DFT results

paratellurite (TeO₂), Mn at the Te position (Mn_Te) by r²SCAN → number of singly occupied orbitals in the +3 charge state 0.0, number of singly occupied orbitals in the +2 charge state 1, number of singly occupied orbitals in the 0 charge state 3, number of singly occupied orbitals in the -1 charge state 4, number of singly occupied orbitals in the -2 charge state 5, on-site magnetic moment of Mn in the +2 charge state, integrated over the PAW sphere 0.97 μB
a-GaZnO (Ga:Zn = 1:2), O atom (bonded to 3 Ga; 3.14 Å from the defect) at an O vacancy holding one H (charge -1; as H on metal; the missing O was bonded to 2 Ga and 1 Zn; nearest metals Zn at 1.8 Å, Ga at 1.9 Å, Ga at 2.1 Å, Zn at 2.7 Å and Ga at 3.4 Å) by HSE06 on r²SCAN geometries (remark: such values missed their lab check; a learned potential made the glass; metals trap two of the electrons, and in HSE06 such forms are almost never as stable as charge +1) → ¹⁷O QCC (C_Q) 5.54 MHz
hafnium zirconium oxide (HfZrO₄) [Pc], W–vacancy complex (W_Hf–Vac_O), polar orthorhombic phase, Hf and Zr in alternate (001) planes, charge +3, spin 1/2, on the O site with 2 Hf and 2 Zr at a mean 2.19 Å, about C1 symmetry, nucleus: Hf with 7 O at 1.98 to 2.83 Å, 3.96 Å from the atom with the most spin by r²SCAN on HSE06 geometries (remark: hardly checked against measurements for such a metal; the isotropic part lacks core polarization) → Hf-177 isotropic HFCC 3.90 MHz, ¹⁷⁷Hf dipolar HFC A_dip (A∥ = A_iso + 2A_dip) 0.47 MHz
an extra F atom in amorphous WN, mean over cells, most stable site half filled in equilibrium with ideal F2 gas by r²SCAN (remark: not checked against measurements; a cell of the glass isn't fully settled; a most stable site has a host atom moved to another place, and a lower one may have been missed; a learned potential made the glass) → log₁₀ P (gas pressure P in bar) at 25 °C -88.0, log₁₀ P (gas pressure P in bar) at 100 °C -68.5, log₁₀ P (gas pressure P in bar) at 400 °C -34.1